MgCd2ZnSe4 in P-42m was studied in GAM, where its mean electron effective mass equals 0.11 electron masses. Within hybrid DFT (HSE06), Lu2Cu2SrPbS6 in Amm2 (under uniaxial strain of -0.75% in the [100] direction) (remark: doubtful) is found to have a mean electron effective mass of 0.61 electron masses. Within N12, InGaS3 in R3m is found to have a mean electron effective mass of 0.29 electron masses. Within rev-vdW-DF2, InAlS2Se in Cmc21 (biaxially strained by +1.5% in the (010) plane) is found to have a mean electron effective mass of 0.19 electron masses. Within DFT (r2SCAN), Zn2TiTe4 in I-42m is found to have a mean electron effective mass of 0.44 electron masses. B4SbAsP2 in Pm ([010], [001] shear strain component = +1.5%) was studied in GLLB-SC, where its mean electron effective mass equals 0.31 electron masses. Within rVV10, C4H3F2N in Pbca (under an applied pressure of 2 GPa) is found to have a mean electron effective mass of 0.66 electron masses. Within DFT (r2SCAN), yttrium tribromide in R-3 is found to have a mean electron effective mass of 1.90 electron masses. BeHg3Te3S in R3m was studied in DFT (LDA) (remark: doubtful: the gap is so narrow that the bands may be inverted), where its mean electron effective mass equals 0.04 electron masses. Ag2AsOF5 in Imm2 was studied in AM05, where its mean electron effective mass equals 0.59 electron masses. Within DFT-PBEsol, Ag2Mo2O7 in P-1 (remark: doubtful) is found to have a mean electron effective mass of 1.54 electron masses. BaCF in C2/m ([100], [010] shear strain component = +3%) was studied in DFT (r2SCAN), where its mean electron effective mass equals 0.88 electron masses. Li2HgGeS2Se2 in Fmm2 (biaxially strained by +2% in the (001) plane) was studied in hybrid DFT (HSE06), where its mean electron effective mass equals 0.19 electron masses. Within HSEsol, a sheet of InSiTe3 (under an in-plane biaxial strain of -3%) is found to have a mean electron effective mass of 0.34 electron masses. Within DFT (r2SCAN), Ba3Nb2O8 in R-3m (fixed Sr3Nb2O8 cell) is found to have a mean electron effective mass of 1.08 electron masses. C8H2F4S4 in C2/m (at 4.5 GPa) was studied in DFT (LDA), where its mean electron effective mass equals 1.86 electron masses.